(110) MgHf₄Zn₅ surface [No. 123], thickness t = 9.1 Å / GGA-PBEsol / E_vac − EF 4.23 eV
(112̄0) TaW₄Mo surface [No. 164], thickness t = 11.2 Å / r²SCAN / E_vac − EF 4.75 eV
(100) Au₃InGaSb surface [No. 11], thickness t = 7.7 Å / HSE (remark: doubtful: the k-mesh, or the interpolation on it, may be too coarse) / E_vac − EF 4.32 eV
(110) Sc₂Ag₃Ga₂ surface [No. 65], thickness t = 12.0 Å / r2SCAN+D3(BJ)-ATM (remark: doubtful: the differences between the cells may be largely numerical noise or rounding) / E_vac − EF 3.87 eV
V2MoPd [P4/mmm], (110) surface, 6.5 Å film / vdW-DF3-opt2 / E_vac − EF 4.88 eV
(001) La₅Ga₂ surface [No. 15], thickness t = 13.0 Å / HSE / E_vac − EF 3.11 eV
TiSnS₃Se, neutral vacancy on the sulfur sublattice (site 2 of 3) in a sheet, 36-site supercell / HISS (remark: doubtful: this k-mesh is coarse for a metal) / E_vac − EF 5.67 eV
(100) Hf₂ZrCN₂ surface [No. 71], thickness t = 9.7 Å / optB88-vdW / E_vac − EF 3.42 eV
(001) La₅SiTe₄ surface [No. 87], thickness t = 12.7 Å / r2SCAN+SOC / E_vac − EF 2.80 eV
2H-NbTe2 [P63/mmc], sheet, 1 layer / r2SCAN+rVV10 / E_vac − EF 5.18 eV
(112̄0) SrAl₂H₂ surface [No. 164], thickness t = 11.3 Å / vdW-DF-C09 / E_vac − EF 3.42 eV
(112̄0) Co₂AuCuSn₄ surface [No. 164], thickness t = 10.1 Å / r2SCAN+SOC / E_vac − EF 4.58 eV
CeH₂P₂O₆, tantalum-for-cerium substitution in a sheet, 1 of 4 replaced / GAM / E_vac − EF 5.78 eV
(0001) Ir₂CoAl₄ surface [No. 166], thickness t = 13.3 Å / HSE / E_vac − EF 4.48 eV
(110) CaYAgAl surface [No. 216], thickness t = 12.8 Å / EV93 / E_vac − EF 2.99 eV
WN [Pm-3m], (110) surface, 6.7 Å film / HSE / E_vac − EF 3.42 eV [expt.: WN (phase not stated): work function = 5 eV (capacitor top electrode material)]
(110) Ru₂Rh₂NiAl₅ surface [No. 99], thickness t = 6.3 Å / GAM / E_vac − EF 4.67 eV
HfTa2Ge2 [P4/mbm], (101) surface, 12.5 Å film / r²SCAN / E_vac − EF 3.92 eV
(100) Y₃Cu₂ surface [No. 65], thickness t = 8.9 Å / GGA-PBEsol / E_vac − EF 3.24 eV
(001) ZrInSn surface [No. 63], thickness t = 6.2 Å / DFT-LDA / E_vac − EF 4.22 eV
(101̄0) ZrTaAlC surface [No. 186], thickness t = 10.9 Å / HSE12s / E_vac − EF 3.96 eV
(110) VMn₂Zn surface [No. 123], thickness t = 4.1 Å / EV93 (remark: doubtful) / E_vac − EF 4.09 eV
(100) SrRh₂Sn₂ surface [No. 129], thickness t = 9.0 Å / r²SCAN / E_vac − EF 3.82 eV
(101̄0) MgSc₂N surface [No. 194], thickness t = 13.9 Å / r²SCAN / E_vac − EF 3.22 eV
(110) LaNi₃Zn₂ surface [No. 63], thickness t = 12.2 Å / vdW-DF3-opt2 / E_vac − EF 3.74 eV
(110) PdCuAl₂ surface [No. 225], thickness t = 6.4 Å / r2SCAN+SOC (remark: doubtful) / E_vac − EF 4.77 eV
(100) MgPd₇Sb₂As₂ surface [No. 12], thickness t = 8.1 Å / v2-sregTM / E_vac − EF 4.51 eV
(110) full-Heusler ScPd₂Sn surface, thickness t = 9.2 Å / HSE / E_vac − EF 3.97 eV
(110) NbRh surface [No. 51], thickness t = 7.8 Å / r²SCAN / E_vac − EF 3.99 eV
Y6Bi5Te [C2/m], (010) surface, 6.6 Å film / HSE / E_vac − EF 3.70 eV
(112̄0) Au₃AgZn₄ surface [No. 166], thickness t = 11.0 Å / optPBE-vdW / E_vac − EF 4.83 eV
MgGa2 [I4/mmm], (110) surface, 4.3 Å film / HSE / E_vac − EF 4.15 eV